[HSE06] SnGeSi2O8 [P2], Bi-on-Sn substitution, 1 of 4 replaced: a-axis length = 4.352 Å, lattice parameter b = 5.271 Å, c lattice constant = 4.776 Å, average of the 6 shortest interatomic distances from the doping site = 2.140 Å, relative variation of the volume per atom = 1.694 %
[r2SCAN] SrO6Br2 [Cc], S-on-O substitution (site 6 of 6), 1 of 24 replaced: a-axis length = 7.599 Å, lattice parameter b = 11.80 Å, c lattice constant = 7.441 Å, mean dopant–nearest-neighbour distance = 2.142 Å, relative variation of the volume per atom = 1.613 %
[r2SCAN] intermetallic CsNa2Bi [Fm-3m]: a-axis length = 8.194 Å, mass density = 4.684 g/cm^3, average nearest-neighbour interatomic distance = 3.548 Å, smallest interatomic separation = 3.548 Å
[r2SCAN] ordered Sn0.25Si0.75O2 [C2]: a-axis length = 7.162 Å, lattice parameter b = 7.109 Å, c lattice constant = 7.161 Å
[PBEsol] Ti4Cr3N7 (titanium chromium nitride) [I4mm] (remark: not the ground state): a-axis length = 2.944 Å, c lattice constant = 28.93 Å
[r2SCAN] HgZnSn2Sb4 [I-4], In substituting for Sn (site 2 of 2), 1 in 8: a-axis length = 6.410 Å, c lattice constant = 12.89 Å, average of the 4 shortest interatomic distances from the doping site = 2.829 Å, relative variation of the volume per atom = -0.345 %
[r2SCAN] Ba2SiSe4 [Ama2]: a-axis length = 10.61 Å, lattice parameter b = 11.02 Å, c lattice constant = 7.736 Å
[PBEsol] CdZn5S2Se4 [P1]: a-axis length = 3.975 Å, lattice parameter b = 6.892 Å, c lattice constant = 10.52 Å